Within HISS, Hf substituting for Y in Y2BiO2 (space group I4/mmm) (10% Hf) is found to have an average DOS within approximately ±0.4 eV of the Fermi level of 0.104 states/eV per atom.

P on the S site in 2H-NbS2 (25% P substitution) was studied in LDA, where its average DOS within approximately ±0.4 eV of the Fermi level equals 0.455 states/eV per atom.

Within r2SCAN, Pd on the Pt site in monoclinic Pt-Ni-Cu compound Pt2NiCu3 (space group #12) (1 out of 12) is found to have an average DOS within approximately ±0.4 eV of the Fermi level of 0.651 states/eV per atom.

A neutral Ir-site vacancy in rhombohedral Ca-Ir-Rh compound Ca2IrRh3 (space group #166) (24-atom simulation cell) was studied in LDA (remark: doubtful: the average over energy may be far from the value at the Fermi level itself, and can even change the other way), where its average DOS within approximately ±0.4 eV of the Fermi level equals 1.077 states/eV per atom.

Within optB88-vdW, Mo substituting for Nb (site 1 of 2) in Nb3S4 (space group P-3m1) (1 in 12) is found to have an average DOS within approximately ±0.4 eV of the Fermi level of 0.351 states/eV per atom.

Within r2SCAN, rhombohedral Ca3ZrTa3N8 (calcium zirconium tantalum nitride) (space group #166) is found to have an average DOS within approximately ±0.4 eV of the Fermi level of 0.150 states/eV per atom.

Within HISS, cubic MgSc3S (magnesium scandium sulfide) (space group #221) is found to have an average DOS within approximately ±0.4 eV of the Fermi level of 0.527 states/eV per atom, a VRH shear modulus G of 55.07 GPa, a Hill Young's modulus E_H of 132.9 GPa, a C11 of 182.2 GPa, a C12 of 22.17 GPa and a C44 of 42.70 GPa.

A neutral Ag-on-Cu antisite defect in monoclinic Ag-Cu compound Ag5Cu2 (space group #12) (35-atom simulation cell) was studied in PBEsol, where its average DOS within approximately ±0.4 eV of the Fermi level equals 0.281 states/eV per atom.

A neutral Sc-site vacancy (next to 3 Ga and 4 Si) in orthorhombic Sc4Ga3Si (scandium gallium silicide) (space group #25) (32-atom simulation cell) was studied in r²SCAN+SOC, where its average DOS within approximately ±0.4 eV of the Fermi level equals 0.649 states/eV per atom.

A neutral Ir-on-Zn antisite in ZnIrF6 (space group R-3) (32-atom cell) was studied in PBEsol, where its average DOS within approximately ±0.4 eV of the Fermi level equals 0.556 states/eV per atom, its spin polarization ratio near the Fermi energy equals -44.56 %, its total spin moment per cell equals 2.965 Bohr magnetons and its maximum local spin moment equals 0.533 Bohr magnetons.

triclinic La-Ag-Ga compound La8AgGa2 (space group #2) was studied in r2SCAN, where its average DOS within approximately ±0.4 eV of the Fermi level equals 1.062 states/eV per atom.

Within HISS, Mg on the Ag site in tetragonal Au-Ag compound Au5Ag (space group #123) (1 out of 4) is found to have an average DOS within approximately ±0.4 eV of the Fermi level of 0.230 states/eV per atom.

Hf substituting for Pd (site 1 of 3) in PdSe (space group P42/m) (1 in 16) was studied in r²SCAN+SOC, where its average DOS within approximately ±0.4 eV of the Fermi level equals 0.225 states/eV per atom.

A neutral Rh-on-Fe antisite in BaFeRhP2 (space group I-4m2) (25-atom cell) was studied in r²SCAN+rVV10, where its average DOS within approximately ±0.4 eV of the Fermi level equals 0.456 states/eV per atom.

Within HSE06, As on the Si site (next to 1 Mo, 5 Si and 4 W) in orthorhombic HfW2MoSi8 (hafnium tungsten molybdenum silicide) (space group #69) (1 out of 16) is found to have an average DOS within approximately ±0.4 eV of the Fermi level of 0.220 states/eV per atom.

Within AM05, hexagonal FeCoSi (iron cobalt silicide) (space group #189) is found to have an average DOS within approximately ±0.4 eV of the Fermi level of 0.949 states/eV per atom, a spin polarization ratio near the Fermi energy of -54.52 % and a maximum local spin moment of 2.279 Bohr magnetons.